crystal & space group & method & density of states within about 0.2 eV of the Fermi level [states/eV per atom] \\
\hline
In1 Sb2 Zn2 & P$\bar{3}$m1 & DFT-PBEsol & 0.314 \\